Simulation summary

r2SCAN meta-GGA predicts that LaHfO2N (I2_12_12_1, #24) (remark: signs depend on the cell's orientation) has a piezoelectric stress coefficient (e14) of -0.19 C/m², a piezoelectric stress coefficient (e25) of -0.35 C/m² and a piezoelectric stress coefficient (e36) of -0.83 C/m².
r2SCAN+U and HSE06 gives VOF (P2_1, #4) (remark: signs depend on the cell's orientation) a piezoelectric stress coefficient (e14) of -0.05 C/m², a piezoelectric stress coefficient (e16) of -0.04 C/m², a piezoelectric stress coefficient (e21) of 0.01 C/m², a piezoelectric stress coefficient (e22) of -0.08 C/m², a piezoelectric stress coefficient (e23) of 0.08 C/m² and a piezoelectric stress coefficient (e25) of -0.02 C/m².
r2SCAN meta-GGA gives BaTa2F12 (P1, #1) (remark: signs depend on the cell's orientation) a piezoelectric stress coefficient (e31) of 0.00 C/m², a piezoelectric stress coefficient (e32) of 0.05 C/m², a piezoelectric stress coefficient (e33) of -0.34 C/m², a piezoelectric stress coefficient (e34) of -0.19 C/m², a piezoelectric stress coefficient (e35) of -0.08 C/m² and a piezoelectric stress coefficient (e36) of -0.04 C/m².
r2SCAN and HSE06 predicts that ZnRuTaO6 (P42nm) (remark: signs depend on the cell's orientation) has a piezoelectric stress coefficient (e15) of 0.50 C/m², a piezoelectric stress coefficient (e31) of 0.76 C/m² and a piezoelectric stress coefficient (e33) of -0.42 C/m².
r2SCAN meta-GGA gives RhSbS (P213) (remark: signs depend on the cell's orientation) a piezoelectric stress coefficient (e14) of -0.11 C/m².
r2SCAN meta-GGA gives ordered GaSb0.125As0.875 (F-43m, #216) (remark: signs depend on the cell's orientation) a piezoelectric stress coefficient (e14) of 0.27 C/m².
r2SCAN meta-GGA gives ordered Hg0.5Zn0.5S (Pmn2_1, #31) (remark: signs depend on the cell's orientation) a piezoelectric stress coefficient (e15) of 0.36 C/m², a piezoelectric stress coefficient (e24) of -0.44 C/m², a piezoelectric stress coefficient (e31) of 0.41 C/m², a piezoelectric stress coefficient (e32) of -0.29 C/m² and a piezoelectric stress coefficient (e33) of 0.03 C/m².
r2SCAN meta-GGA gives BaGaSnH (P3m1) (remark: signs depend on the cell's orientation) a piezoelectric stress coefficient (e15) of 0.28 C/m², a piezoelectric stress coefficient (e22) of 0.08 C/m², a piezoelectric stress coefficient (e31) of -0.26 C/m² and a piezoelectric stress coefficient (e33) of 0.46 C/m².
r2SCAN meta-GGA gives ordered ZnGeAs1.5P0.5 (C2, #5) (remark: signs depend on the cell's orientation) a piezoelectric stress coefficient (e34) of -0.08 C/m² and a piezoelectric stress coefficient (e36) of -0.04 C/m².
r2SCAN meta-GGA gives Nb2Ir2GaSb (I-42d, #122) (remark: signs depend on the cell's orientation) a piezoelectric stress coefficient (e14) of 0.52 C/m² and a piezoelectric stress coefficient (e36) of 0.55 C/m².
r2SCAN+rVV10 and r2SCAN gives Al2Si2O5(OH)4 (P1, #1) (remark: signs depend on the cell's orientation) a piezoelectric stress coefficient (e11) of -0.19 C/m², a piezoelectric stress coefficient (e12) of 0.19 C/m², a piezoelectric stress coefficient (e13) of -0.03 C/m², a piezoelectric stress coefficient (e14) of 0.01 C/m², a piezoelectric stress coefficient (e15) of 0.09 C/m² and a piezoelectric stress coefficient (e16) of 0.05 C/m².
r2SCAN meta-GGA gives MgZnO2 (Pna21) (remark: signs depend on the cell's orientation) a piezoelectric stress coefficient (e15) of 0.45 C/m², a piezoelectric stress coefficient (e24) of 0.45 C/m², a piezoelectric stress coefficient (e31) of 0.63 C/m², a piezoelectric stress coefficient (e32) of 0.63 C/m² and a piezoelectric stress coefficient (e33) of -1.45 C/m².
r2SCAN meta-GGA gives AgGeBO4 (I-4) (remark: signs depend on the cell's orientation) a piezoelectric stress coefficient (e14) of 0.02 C/m², a piezoelectric stress coefficient (e15) of -0.15 C/m², a piezoelectric stress coefficient (e31) of 0.20 C/m² and a piezoelectric stress coefficient (e36) of -0.47 C/m².
r2SCAN+rVV10 and r2SCAN gives BaSrZnAs2 (Cmc2_1, #36) (remark: signs depend on the cell's orientation) a piezoelectric stress coefficient (e15) of 0.14 C/m², a piezoelectric stress coefficient (e24) of 0.42 C/m², a piezoelectric stress coefficient (e31) of 0.16 C/m², a piezoelectric stress coefficient (e32) of 0.73 C/m² and a piezoelectric stress coefficient (e33) of -1.12 C/m².
r2SCAN+rVV10 and r2SCAN predicts that Ag2ZnSnTeS3 (Cm, #8) (remark: signs depend on the cell's orientation) has a piezoelectric stress coefficient (e11) of 0.03 C/m², a piezoelectric stress coefficient (e12) of -0.01 C/m², a piezoelectric stress coefficient (e13) of -0.04 C/m², a piezoelectric stress coefficient (e15) of 0.18 C/m², a piezoelectric stress coefficient (e24) of -0.21 C/m² and a piezoelectric stress coefficient (e26) of -0.01 C/m².
r2SCAN meta-GGA gives Ba2Y3Si2O8F5 (Pba2) (remark: signs depend on the cell's orientation) a piezoelectric stress coefficient (e15) of 0.26 C/m², a piezoelectric stress coefficient (e24) of 0.16 C/m², a piezoelectric stress coefficient (e31) of 0.07 C/m², a piezoelectric stress coefficient (e32) of -0.30 C/m² and a piezoelectric stress coefficient (e33) of 0.61 C/m².